DFT results

formula & system & theory & remark & result \\
\hline
amorphous Si₃N₄ with surface densities of 4.3 NH₂ and 4.3 NH per nm² & reaction N-H* + Ru(cymene)(chd) → N-Ru(cymene)(chd·H)* (Ru(cymene)(chd) = (1,3-cyclohexadiene)(p-cymene)ruthenium) at a full inhibitor layer of acetic acid (bound by AcOH + NH2* → C2H3O2* + NH3; 4.3 per nm²), less one molecule per cell,, slab cell with a surface area of 1.16 nm² & r2SCAN+rVV10 & a spectator ligand has slipped on or left its metal; an unconfirmed saddle; one patch of a glass that a learned potential made; the slab has a lower form & reacting H-C distance at the transition state 2.66 Å; reacting Ru-N distance at the transition state 2.13 Å; reacting N-H distance at the transition state 1.37 Å; reacting Ru-C distance at the transition state 2.12 Å \\
methylated a-SiO₂ (SiOCH model) with 2.8 Si-CH₃ and 1.4 OH per nm² & reaction O-H* + Ru(EtCp)2 → O-Ru(EtCp)* + EtCpH (Ru(EtCp)2 = bis(ethylcyclopentadienyl)ruthenium) at a full inhibitor layer of bis(dimethylamino)dimethylsilane (bound by SiMe2(NMe2)2 + H* → SiC4H12N* + C2H7N; 0.7 per nm²), slab cell with a surface area of 1.45 nm² & r2SCAN+rVV10 & an unconfirmed saddle; one patch of a glass that a learned potential made; the slab may have a lower form & reacting H-C distance at the transition state 1.35 Å; reacting Ru-O distance at the transition state 2.15 Å; reacting O-H distance at the transition state 1.25 Å; reacting Ru-C distance at the transition state (shortest of 5) 2.16 Å; reacting Ru-C distance at the transition state (longest of 5) 3.07 Å \\
a-HfO₂ slab with 6.7 surface OH per nm² & reaction O-H* + Hf(MeCp)2Me2 → O-Hf(MeCp)2Me* + CH4 (Hf(MeCp)2Me2 = dimethylbis(methylcyclopentadienyl)hafnium) at a full inhibitor layer of (dimethylamino)trimethylsilane (bound by SiMe3(NMe2) + H* → SiC3H9* + C2H7N; 2.5 per nm²), less one molecule per cell,, slab cell with a surface area of 1.19 nm² & r2SCAN+rVV10 & one patch of a glass that a learned potential made & reacting H-C distance at the transition state 1.44 Å; reacting Hf-O distance at the transition state 2.26 Å; reacting O-H distance at the transition state 1.17 Å; reacting Hf-C distance at the transition state 2.54 Å \\